{"compound": "gallium arsenide/Al0.9375Ga0.0625As0.625P0.375 heterojunction, coherently strained to (001)-oriented GaAs", "method": "HSE06 + SOC", "electron barrier from the first layer into the second [eV]": -0.0441, "hole barrier from the first layer into the second [eV]": 0.683, "calculated first layer's gap [eV]": 1.30, "calculated second layer's gap [eV]": 1.94}
{"compound": "Al0.75Ga0.25As0.9375P0.0625/In0.375Al0.625As0.125P0.875 heterojunction, coherently strained to (110)-oriented GaAs", "method": "HSE06 + SOC", "electron barrier from the first layer into the second [eV]": -0.124, "hole barrier from the first layer into the second [eV]": 0.281, "calculated first layer's gap [eV]": 1.97, "calculated second layer's gap [eV]": 2.13}
{"compound": "Si0.25Ge0.6875Sn0.0625/silicon heterojunction, coherently strained to (001)-oriented Si", "method": "HSE06 + SOC", "electron barrier from the first layer into the second [eV]": -0.223, "hole barrier from the first layer into the second [eV]": 0.955, "calculated first layer's gap [eV]": 0.390, "calculated second layer's gap [eV]": 1.12}
{"compound": "CdSe0.375Te0.625/cadmium telluride heterojunction, coherently strained to (001)-oriented CdTe", "method": "HSE06 + SOC", "electron barrier from the first layer into the second [eV]": 0.315, "hole barrier from the first layer into the second [eV]": -0.109, "calculated first layer's gap [eV]": 1.06, "calculated second layer's gap [eV]": 1.27}
{"compound": "GaAs0.5625P0.4375/AlAs0.4375P0.5625 heterojunction, coherently strained to (110)-oriented AlAs0.4375P0.5625", "method": "HSE06 + SOC", "electron barrier from the first layer into the second [eV]": -0.516, "hole barrier from the first layer into the second [eV]": 0.655, "calculated first layer's gap [eV]": 1.93, "calculated second layer's gap [eV]": 2.07}
{"compound": "In0.875Ga0.125As/In0.5Al0.3125Ga0.1875Sb on AlSb(001)", "method": "HSE06 + SOC", "electron barrier from the first layer into the second [eV]": 1.09, "hole barrier from the first layer into the second [eV]": -0.468, "calculated first layer's gap [eV]": 0.119, "calculated second layer's gap [eV]": 0.740}
{"compound": "Si0.90625Ge0.09375/Si0.71875Ge0.28125 heterojunction, coherently strained to (110)-oriented Si", "method": "HSE06 + SOC", "electron barrier from the first layer into the second [eV]": 0.0397, "hole barrier from the first layer into the second [eV]": -0.203, "calculated first layer's gap [eV]": 1.04, "calculated second layer's gap [eV]": 0.876}
{"compound": "indium antimonide/In0.875Al0.125Sb heterojunction, coherently strained to (001)-oriented InAs0.1875Sb0.8125", "method": "HSE06 + SOC", "electron barrier from the first layer into the second [eV]": 0.133, "hole barrier from the first layer into the second [eV]": 0.0789, "calculated first layer's gap [eV]": 0.102, "calculated second layer's gap [eV]": 0.313}